compound	space group	case	method	remark	isotropic hyperfine parameter a for ¹⁹⁷Au [MHz]	axial hyperfine constant b of the ¹⁹⁷Au nucleus (where A∥ = a + 2b) [MHz]
4H-silicon carbide	-	gold incorporated on the silicon sublattice (Au_Si), 4H polytype, charge -2, spin 1/2, on the hexagonal site of Si, about Cs symmetry, nucleus: Au with 4 C at 2.14 to 2.17 Å, part of the defect and with the most spin	DD-PBE0 on HSE06 geometries	transition-metal guests' couplings missed their lab check; the orbital term is left out, and may be large	-54.5	20.2
diamond cubic silicon	Fd-3m, no. 227	complex of substitutional indium and substitutional gold (In_Si–Au_Si), charge 0, spin 1, about C3v symmetry, nucleus: Au with 3 Si at 2.40 to 2.41 Å and 1 In at 2.75 Å, part of the defect and with the most spin	PBEsol on HSE06 geometries	transition-metal guests' couplings missed their lab check; the ground state is unsure; the orbital term is left out, and may be large	-15.5	-7.95
monoclinic zirconia	P2₁/c, no. 14	gold incorporated on the zirconium sublattice (Au_Zr), charge +2, spin 1/2, about C1 symmetry, nucleus: Au with 6 O at 1.96 to 2.07 Å, part of the defect, 2.89 Å from the atom with the most spin	r2SCAN on HSE06 geometries	transition-metal guests' couplings missed their lab check	-2.89	-0.10
diamond (carbon)	-	substitutional gold (Au_C), charge +1, spin 1, about C3v symmetry, nucleus: Au with 7 C at 1.90 to 2.52 Å, part of the defect and with the most spin	hybrid DFT (HSE06)	transition-metal guests' couplings missed their lab check; the orbital term is left out, and may be large	-66.4	-22.0